First-principles data

monoclinic Zr2NiS4 (0 1 0) (Cm, #8) (5.5 Å film) was studied in HSE, where its calculated energy band gap equals 0.87 eV.
The (100) surface of MoCoNi2 (I4/mmm) (7.0 Å film) was studied in HSE, where its calculated energy band gap equals 0.00 eV.